{"formula": "Y₄As₃Te", "sg": "Pmmm, no. 47", "xc": "r2SCAN", "lattice parameter along the a axis [angstrom]": 4.161, "cell parameter along the b axis [angstrom]": 5.914, "c [angstrom]": 8.392}
{"formula": "L10 PtMn", "case": "Cr-for-Pt substitution, 1 in 16", "xc": "PBEsol", "lattice parameter along the a axis [angstrom]": 2.731, "c [angstrom]": 3.698, "avg. dopant–NN distance (12 neighbors) [angstrom]": 2.676, "volumetric strain based on volume per atom [%]": -0.774}
{"formula": "SrCa3Zn2", "sg": "P4mm", "case": "Al substituting for Zn (next to 4 Ca and 4 Sr), 1 in 8", "xc": "r2SCAN", "lattice parameter along the a axis [angstrom]": 3.768, "c [angstrom]": 13.56, "avg. dopant–NN distance (8 neighbors) [angstrom]": 3.263, "volumetric strain based on volume per atom [%]": 0.859}
{"formula": "GaTaO₄", "sg": "Pnc2, no. 30", "xc": "HSE06", "lattice parameter along the a axis [angstrom]": 4.935, "cell parameter along the b axis [angstrom]": 4.637, "c [angstrom]": 5.578}